Simulation summary

Q: What does PBEsol on r2SCAN geometries give for the γ-line for a rigid shift of 1/2[11̄1] on the (110) plane of rhodium aluminide (Pm3̄m) (stretched by 3% perpendicular to the plane, with the work term for that constant stress included) (remark: not checked against measurements)?
A: The generalized stacking fault energy (GSFE) at the end of the slip path, relaxed only normal to the fault plane is 941 mJ/m².